Crystal; Space group; Theory; ΔEf [eV per atom]
NbW2Se4Te2; P3m1; rVV10; -0.4